{"compound": "Ca2LaAg2Al7", "space_group": "R-3m, #166", "method": "r2SCAN", "E_f [eV atom⁻¹]": -0.39}
{"compound": "Cr4Ru8BeSn3", "space_group": "Pm-3m", "method": "LDA", "remark": "not the ground state", "DOS within ~0.4 eV of EF [states/eV per atom]": 0.746, "electron spin polarization in an energy window around EF [%]": 78.27, "G_VRH [GPa]": 100.3, "Hill-averaged Young's modulus [GPa]": 266.5, "maximum phonon frequency at Γ (simulation cell) [cm^-1]": 383.4, "largest atomic spin magnetic moment [μ_B]": 2.364}
{"compound": "Ni2HfGe2", "space_group": "P4/nmm, #129", "system": "(100) facet, 5.6 Å thin film", "method": "r2SCAN", "DOS within ~0.2 eV of EF [states/eV per atom]": 0.665}
{"compound": "La14InAl", "space_group": "P4/mmm", "system": "neutral In interstitial, 32-atom cell", "method": "r2SCAN+SOC", "DOS within ~0.4 eV of EF [states/eV per atom]": 1.246}
{"compound": "Co3PdNi", "space_group": "Cmcm, #63", "method": "r2SCAN+rVV10", "magnetic moment per atom [μ_B/atom]": 1.30}
{"compound": "CdCl2-type MgCl2", "system": "two-dimensional structure, 1 layer thick", "method": "PBEsol+D3", "energy of cleavage [J/m²]": 0.19}
{"compound": "InAl3As2Sb2", "space_group": "Cmm2, #35", "system": "Cd_{Al} (site 1 of 2), substitution level 1/12", "method": "r2SCAN", "unit-cell edge length a [Å]": 8.534, "lattice parameter b [Å]": 8.551, "c lattice constant [Å]": 6.055, "average distance from the dopant site to its 4 nearest neighbors [Å]": 2.712, "relative change in volume per atom [%]": 1.015}
{"compound": "FeIn2Se4", "space_group": "I-42m", "method": "LDA", "remark": "doubtful: it includes the strain energy of another functional's geometry", "E_f [eV atom⁻¹]": -0.29}
{"compound": "Fe4Co3Pd", "space_group": "I4/mmm, #139", "system": "(100) facet, 7.7 Å thin film", "method": "PBEsol", "remark": "doubtful: the cells may differ in a second way, such as a distortion that only some of them made, so their differences needn't come from the stated change", "magnetic moment per atom [μ_B/atom]": 2.04}
{"compound": "Ca3PdZn8", "space_group": "C2/m, #12", "system": "(100) facet, 4.4 Å thin film", "method": "optB88-vdW", "electron work function [eV]": 2.37}
{"compound": "YTlSeTe", "space_group": "P-6m2, #187", "system": "V_{Se}[0], 32 atoms per supercell", "method": "GW (G0W0@r2SCAN)", "calculated highest occupied to lowest unoccupied eigenvalue gap [eV]": 0.815}
{"compound": "LaScAl2", "space_group": "Fm-3m, #225", "system": "La_{Al}[0], 64 atoms per supercell", "method": "r2SCAN+SOC", "DOS within ~0.4 eV of EF [states/eV per atom]": 0.495}
{"compound": "CaRh2B2", "space_group": "Fddd, #70", "system": "Ca_{Rh}[0], 30 atoms per supercell", "method": "r2SCAN", "avg. 1NN radial relaxation around the defect (+ outward, − inward) [Å]": 0.301, "maximum displacement of a host atom from its unrelaxed position [Å]": 0.688}
{"compound": "La2Ru2Ga2C", "space_group": "C2/m, #12", "system": "(010) facet, 10.6 Å thin film", "method": "PBEsol", "calculated band gap [eV]": 0.00}
{"compound": "CsMnInCl6", "space_group": "P312, #149", "system": "(11-20) facet, 9.8 Å thin film", "method": "HSE06", "electron affinity χ [eV]": 3.45}
{"compound": "Cd3Zn2HgO6", "space_group": "C2/m, #12", "method": "PBEsol", "volume [A^3/atom]": 12.1}
{"compound": "Ba2ZnO2Cl2", "space_group": "C2/m, #12", "system": "Cd_{Zn}, substitution level 1/6", "method": "HSE06", "unit-cell edge length a [Å]": 11.77, "lattice parameter b [Å]": 4.173, "c lattice constant [Å]": 7.873, "average distance from the dopant site to its 2 nearest neighbors [Å]": 2.003, "relative change in volume per atom [%]": 0.693}
{"compound": "K2Li4SbAs", "space_group": "Pmm2, #25", "method": "LDA", "electron effective mass [m_0]": 0.25}
{"compound": "Zr4RuRh", "space_group": "P4/mmm, #123", "system": "(110) facet, 9.3 Å thin film", "method": "r2SCAN+rVV10", "calculated band gap [eV]": 0.00}
{"compound": "Rb2MnI6", "space_group": "Fm-3m", "system": "(111) surface, 6.4 Å film", "method": "r2SCAN+rVV10", "largest atomic spin magnetic moment [μ_B]": 3.624}
{"compound": "Hf3Cr2Mn7", "space_group": "C2/m, #12", "system": "V_{Hf}[0] (16-fold site), 36 atoms per supercell", "method": "PBEsol", "avg. 1NN radial relaxation around the defect (+ outward, − inward) [Å]": -0.034, "maximum displacement of a host atom from its unrelaxed position [Å]": 0.178}
{"compound": "Sr7CaSb2As2", "space_group": "C2, #5", "system": "pair arrangement: intermediate", "method": "HSE12", "DOS within ~0.4 eV of EF [states/eV per atom]": 0.384}
{"compound": "Ca2MgPt2", "space_group": "Immm", "system": "(100) surface, 4.3 Å film", "method": "HSE06", "remark": "doubtful: it includes the strain energy of another functional's geometry", "specific surface energy [J/m²]": 0.92}
{"compound": "TlHfS2Cl", "space_group": "P21/m", "method": "LDA", "remark": "doubtful: it includes the strain energy of another functional's geometry", "E_f [eV atom⁻¹]": -1.40}
{"compound": "NaAlSe2", "space_group": "I-42d, #122", "system": "(110) facet, 11.7 Å thin film", "method": "HSE06", "calculated Eg^dir [eV]": 3.725}
{"compound": "La5CS4", "space_group": "I4/m, #87", "system": "(110) facet, 12.9 Å thin film", "method": "vdW-DF2", "electron work function [eV]": 2.88}
{"compound": "Mg6RhAg", "space_group": "C2/m, #12", "system": "Zn_{Mg} (13-fold site), substitution level 1/24", "method": "LDA", "DOS within ~0.4 eV of EF [states/eV per atom]": 0.339}
{"compound": "Ga5AsNSb3", "space_group": "Cm, #8", "method": "r2SCAN", "E_f [eV atom⁻¹]": -0.15}
{"compound": "W2MoGe3Si3", "space_group": "Fmm2, #42", "system": "Al_{Si} (next to 1 Ge, 4 Mo, 4 Si and 1 W), substitution level 1/12", "method": "HSE06", "substitution energy E_sub [eV]": 0.11}
{"compound": "Cd3Hg2S2Te3", "space_group": "Cm, #8", "system": "(010) facet, 6.6 Å thin film", "method": "HSE06", "electron affinity χ [eV]": 3.84}
{"compound": "NaCl-type YTe", "method": "r2SCAN", "DOS within ~0.4 eV of EF [states/eV per atom]": 0.540, "G_VRH [GPa]": 24.54, "Hill-averaged Young's modulus [GPa]": 65.51, "C11 [GPa]": 158.1, "C12 [GPa]": 20.12, "C44 [GPa]": 10.14}
{"compound": "NiCu3", "space_group": "Pmmn", "system": "(001) surface, 8.6 Å film", "method": "r2SCAN", "mean nearest-neighbour (NN) spacing [Å]": 2.454, "extent of the slab's atomic coordinates along the surface normal [Å]": 6.968, "minimum interatomic distance [Å]": 2.428}